At the AM05 level, Cs₂Se (space group Fm3̄m) shows a formation energy of -1.06 eV per atom. At the PET-OMat-S (machine-learned potential) level, Nb₄RuAlC₂ (space group P6̄m2) shows a formation energy of -0.43 eV per atom.